At the r2SCAN ΔSCF on r2SCAN+rVV10 geometries level, a surface W atom (bonded to H and 10 W; level with the adsorbate-free surface's top heavy atom) beside reacted B2H6 (split into BH3 (on W), BH2 (on W) and H (on W)) on clean W(110) surface (surface concentration Γ = 0.88 nm⁻²) (remark: its lab check passed, but had no case like this; other products may be lower) shows a core-level W 4f7/2 binding energy (from the Fermi level, calibrated to one measured line) of 31.20 eV, a core-level W 4f7/2 binding-energy shift (relative to the substrate's own line) of -0.19 eV, an initial-state part of the W 4f7/2 shift (relative to the substrate's own line) of -0.02 eV and a final-state (screening) part of the W 4f7/2 shift (relative to the substrate's own line) of -0.17 eV.